HSE run on adatom of vanadium on free-standing monolayer 2H-WS2 finished: thermodynamically stable charge state with the Fermi level at mid-gap = 1 e, q_max (stable charge states) = 1 e, most negative stable charge state = 0.00 e
dielectric-dependent range-separated hybrid r²SCAN run on (OH2)_Se in free-standing monolayer 2H-WSe2 finished: thermodynamically stable charge state with the Fermi level at mid-gap = 0.00 e, q_max (stable charge states) = 2 e, most negative stable charge state = -1 e
r²SCAN+rVV10 run on freestanding monolayer h-BN with Ag substituted at the N site finished: thermodynamically stable charge state with the Fermi level at mid-gap = 0.00 e
HSE run on single fluorine adatom on a free-standing 2H-MoS2 monolayer compressed biaxially by 2% finished: thermodynamically stable charge state with the Fermi level at mid-gap = 0.00 e, q_max (stable charge states) = 1 e, most negative stable charge state = -1 e